Calculated properties

Compound & Symmetry & Case & Functional & Remark & Work function [eV] & measured \\
\hline
LaAlGe$_{2}$ & - & (001)-oriented film, about 7 Å thick (on the ordered crystal's own axes), with Sn for the outermost Al & vdW-DF-cx & - & 4.09 & - \\
NbMo(001) surface & No. 227 & 12.8 Å film & optPBE-vdW & - & 3.96 & - \\
Zn3Al & R-3m & (11-20) surface, 4.2 Å film & PBEsol & - & 4.34 & - \\
SrMg$_{6}$La$_{5}$ & - & (001)-oriented film, about 8 Å thick ({110} on the underlying cubic axes) & HISS & - & 3.36 & - \\
YCu3Ga2 & P63/mmc & (10-10) surface, 3.5 Å film & HSE06 & doubtful & 3.98 & - \\
Y$_{4}$ScS$_{4}$(100) surface & No. 87 & 8.4 Å film & r2SCAN & - & 2.34 & - \\
TaCu$_{2}$Zn$_{3}$(110) surface & No. 123 & 6.0 Å film & r2SCAN & - & 4.50 & - \\
Mg$_{5}$Y(10-10) surface & No. 155 & 9.6 Å film & mTASK & - & 2.87 & - \\
Ta$_{2}$Cr(001) surface & No. 139 & 9.7 Å film & HSE06 & - & 4.21 & - \\
elemental gallium-III(110) surface & - & 10.0 Å film & HSE06 & - & 4.35 & Ga (Cmce): work function 4.32 eV (polycrystal, photoelectric effect) \\
Ni2AuIn2 & P4/mbm & (100) surface, 13.7 Å film & HSE06 & - & 4.17 & - \\
MgCu$_{2}$O$_{3}$(010) surface & No. 59 & 14.0 Å film & LDA+U & - & 6.02 & - \\
LaCu$_{2}$ & - & (110)-oriented film, about 13 Å thick, with Au for the outermost Cu & PBEsol & - & 3.46 & - \\
RhCoCuAl$_{3}$(010) surface & No. 38 & 6.2 Å film & MS-B86bl & - & 4.70 & - \\
YWB$_{4}$(010) surface & No. 55 & 5.8 Å film & PBEsol & doubtful & 4.33 & - \\
SrPt$_{2}$CuGa(100) surface & No. 119 & 6.3 Å film & PBEsol & - & 3.80 & - \\
Ta$_{2}$W$_{4}$Mo(010) surface & No. 8 & 9.0 Å film & PBEsol & - & 4.73 & - \\
SrCuO$_{4}$(001) surface & No. 2 & 12.2 Å film & r2SCAN & - & 5.05 & - \\
HfZrS2Te2 & - & Bi substituting for Te (next to 2 Hf and 1 Zr) in a sheet, 25% Bi & PBEsol & - & 4.97 & - \\
Sr$_{2}$AgBi(110) surface & No. 225 & 8.4 Å film & optB86b-vdW & - & 3.20 & - \\
PtB (platinum monoboride) & No. 139 & (100) surface, 5.7 Å film & HSE06 & doubtful & 4.90 & - \\
Heusler ZrNi$_{2}$Ga(110) surface & - & 6.4 Å film & r2SCAN & - & 3.86 & - \\
MnRuNiGa & F-43m & (110) surface, 8.3 Å film & PBEsol & - & 4.74 & - \\
Mg4Pt2GaSi & P-6m2 & (11-20) surface, 4.3 Å film & r²SCAN+SOC & - & 3.93 & - \\
TiCo & Pnma & (100) surface, 5.2 Å film & HSE06 & - & 3.45 & - \\
Sr$_{2}$NbO$_{4}$(100) surface & No. 139 & 4.0 Å film & HSEsol & - & 2.27 & - \\
GeO (germanium(II) oxide) & - & P at the O position ($\mathrm{P_{O}}$) in a sheet, 1 in 16 & r2SCAN & doubtful & 5.25 & - \\
VSn$_{2}$Se$_{6}$ & No. 162 & 2D sheet, 2 layers & r²SCAN+D3(BJ) & - & 5.85 & - \\
CrCoP(010) surface & No. 62 & 3.5 Å film & HSE12 & doubtful & 4.63 & - \\
IrGeP(110) surface & No. 31 & 10.1 Å film & r2SCAN & - & 4.91 & - \\
Fe$_{3}$Pt$_{2}$Ni(100) surface & No. 12 & 12.8 Å film & r2SCAN & - & 4.94 & - \\
BaIrAs2 & - & (001) film, about 11 Å thick (on the ordered crystal's own axes) & SG4 & - & 3.25 & - \\